r²SCAN+U predicts that Ag₄Fe₃O₇ (silver iron oxide) (R-3, no. 148) (remark: the magnetic order is undecided) has a highest magnetic moment on any atom of 4.00 μ_B, a saturation magnetic polarisation Js of 0.07 T and a FM stabilisation energy against the most favourable competing order of -9.3 meV per magnetic atom.